Computed values

formula, system, method, remark, result
SiH2OH* → SiHOH* + H* on Mo(110), -, harmonic transition-state theory on optB88-vdW//rev-vdW-DF2, the same calculation in rev-vdW-DF2 missed its lab check on barriers, "log10 kf(200 °C) in s⁻¹ 12.7; log10 kf(300 °C) in s⁻¹ 12.9; log10 kf(400 °C) in s⁻¹ 13.0; log10 of the reverse rate constant in s⁻¹ at 300 °C, per site at unit coverages 8.7"
m-HfO2, "N_O defect, on the O site with 3 Hf neighbours at a mean 2.08 Å, net spin 1 μB at charge +2 and 0 μB at charge +1, in a metastable form at charge +1", HSE06 hybrid DFT, it has rearranged away from the named sites; one charge is never the lowest (negative U); such energies were too low in their lab check, "vertical luminescence energy for conduction-band electron capture, initial defect charge +2 2.32 eV; vertical photoionisation energy for electron release from charge state +1 5.37 eV"